Compound; System; Theory; Remark; Result
gaseous MeNHNH2; name: methylhydrazine; ωB97M-V//ωB97X-D3(BJ); -; energy of the optimised cation relative to the vertically ionised molecule -1.88 eV
gaseous SOBr; name: bromooxosulfur; ωB97M-V//ωB97X-D3(BJ); -; energy of the optimised cation relative to the vertically ionised molecule -0.23 eV
gaseous AlCl2(OSiH3); name: dichloro(siloxo)aluminium; ωB97M-V//ωB97X-D3(BJ); -; energy of the optimised cation relative to the vertically ionised molecule -0.60 eV
gaseous PhCF3; name: trifluoromethylbenzene; ωB97M-V//ωB97X-D3(BJ); -; energy of the optimised cation relative to the vertically ionised molecule -0.18 eV
gaseous GaCl3(AsH3); name: (arsine)trichlorogallium; ωB97M-V//ωB97X-D3(BJ); DFT may falsely share the charge between the ion's pieces; E_cation(relaxed, weakly bound fragments) − E_cation(neutral geometry) -1.23 eV
gaseous PdO2; name: palladium dioxide; ωB97M-V//ωB97X-D3(BJ); "a ground state's spin is unsure; spin-contaminated"; energy of the optimised cation relative to the vertically ionised molecule -0.03 eV
gaseous MoHF3; name: trifluorohydridomolybdenum; ωB97M-V//ωB97X-D3(BJ); -; "energy of the optimised cation relative to the vertically ionised molecule -0.44 eV; ΔE for anion relaxation from the neutral equilibrium structure -0.84 eV"
gaseous SiF; name: fluorosilylidyne radical; ωB97M-V//ωB97X-D3(BJ); -; "energy of the optimised cation relative to the vertically ionised molecule -0.11 eV; ΔE for anion relaxation from the neutral equilibrium structure -0.06 eV"
gaseous SiF4(NHMe2); name: (dimethylamine)tetrafluorosilicon; ωB97M-V//ωB97X-D3(BJ); -; E_cation(relaxed, weakly bound fragments) − E_cation(neutral geometry) -2.99 eV
gaseous SiMe(OMe); name: methoxo(methyl)silicon; ωB97M-V//ωB97X-D3(BJ); -; energy of the optimised cation relative to the vertically ionised molecule -0.45 eV
gaseous MoCl(PMe3); name: chloro(trimethylphosphine)molybdenum; ωB97M-V//ωB97X-D3(BJ); -; "energy of the optimised cation relative to the vertically ionised molecule -0.74 eV; ΔE for anion relaxation from the neutral equilibrium structure -0.04 eV"
gaseous GaMe(nBu); name: butyl(methyl)gallium; ωB97M-V//ωB97X-D3(BJ); -; "energy of the optimised cation relative to the vertically ionised molecule -1.17 eV; ΔE for anion relaxation from the neutral equilibrium structure -0.46 eV"
gaseous Rh(O2CH)3; name: tris(formato)rhodium; ωB97M-V//ωB97X-D3(BJ); -; "energy of the optimised cation relative to the vertically ionised molecule -0.17 eV; ΔE for anion relaxation from the neutral equilibrium structure -1.60 eV"
gaseous TaCl4(dmae); name: tetrachloro(2-dimethylaminoethoxo)tantalum; ωB97M-V//ωB97X-D3(BJ); -; "energy of the optimised cation relative to the vertically ionised molecule -0.96 eV; ΔE for anion relaxation from the neutral equilibrium structure -0.30 eV"
gaseous SF4Cl; name: chlorotetrafluorosulfur; ωB97M-V//ωB97X-D3(BJ); -; "energy of the optimised cation relative to the vertically ionised molecule -1.64 eV; ΔE for anion relaxation from the neutral equilibrium structure -1.23 eV"
gaseous InH2(OH); name: dihydrido(hydroxo)indium; ωB97M-V//ωB97X-D3(BJ); -; energy of the optimised cation relative to the vertically ionised molecule -0.94 eV
gaseous Rh(C4H6); name: (butadiene)rhodium; ωB97M-V//ωB97X-D3(BJ); -; energy of the optimised cation relative to the vertically ionised molecule -0.26 eV
gaseous TaEtCl3; name: trichloro(ethyl)tantalum; ωB97M-V//ωB97X-D3(BJ); -; energy of the rearranged cation relative to the cation at the neutral geometry -0.50 eV
gaseous Si(NH3); name: amminesilicon; ωB97M-V//ωB97X-D3(BJ); -; energy of the optimised cation relative to the vertically ionised molecule -0.04 eV
gaseous GeBr; name: bromogermylidyne radical; ωB97M-V//ωB97X-D3(BJ); -; "energy of the optimised cation relative to the vertically ionised molecule -0.13 eV; ΔE for anion relaxation from the neutral equilibrium structure -0.17 eV"
gaseous InCl2(PH3); name: dichloro(phosphine)indium; ωB97M-V//ωB97X-D3(BJ); -; "energy of the optimised cation relative to the vertically ionised molecule -1.15 eV; ΔE for anion relaxation from the neutral equilibrium structure -0.92 eV"
gaseous AlH2(NEtMe2); name: (ethyldimethylamine)dihydridoaluminium; ωB97M-V//ωB97X-D3(BJ); -; energy of the optimised cation relative to the vertically ionised molecule -0.98 eV
gaseous triazole; name: 1,2,4-triazole; ωB97M-V//ωB97X-D3(BJ); -; energy of the optimised cation relative to the vertically ionised molecule -0.40 eV
gaseous GaH2(NHMe); name: dihydrido(methylamido)gallium; ωB97M-V//ωB97X-D3(BJ); -; energy of the optimised cation relative to the vertically ionised molecule -0.46 eV
gaseous GeHMe3; name: trimethylgermane; ωB97M-V//ωB97X-D3(BJ); -; energy of the optimised cation relative to the vertically ionised molecule -1.05 eV
gaseous RhMeF2; name: difluoro(methyl)rhodium; ωB97M-V//ωB97X-D3(BJ); -; "energy of the optimised cation relative to the vertically ionised molecule -0.20 eV; ΔE for anion relaxation from the neutral equilibrium structure -0.25 eV"
gaseous TeMe(SH); name: methyl(sulfanyl)tellurium; ωB97M-V//ωB97X-D3(BJ); -; energy of the optimised cation relative to the vertically ionised molecule -0.38 eV
gaseous GaH3; name: gallium trihydride; ωB97M-V//ωB97X-D3(BJ); -; "E_cation(relaxed, weakly bound fragments) − E_cation(neutral geometry) -0.96 eV; ΔE for anion relaxation from the neutral equilibrium structure -0.09 eV"
gaseous InMe2(OH); name: hydroxodimethylindium; ωB97M-V//ωB97X-D3(BJ); -; energy of the optimised cation relative to the vertically ionised molecule -0.96 eV
gaseous GeMe3(CH2Ph); name: (benzyl)trimethylgermane; ωB97M-V//ωB97X-D3(BJ); -; energy of the optimised cation relative to the vertically ionised molecule -0.47 eV
gaseous RuF4; name: ruthenium tetrafluoride; ωB97M-V//ωB97X-D3(BJ); a ground state's spin is unsure; energy of the optimised cation relative to the vertically ionised molecule -1.18 eV
gaseous AlCl2(NHtBu); name: (tert-butylamido)dichloroaluminium; ωB97M-V//ωB97X-D3(BJ); -; energy of the optimised cation relative to the vertically ionised molecule -0.54 eV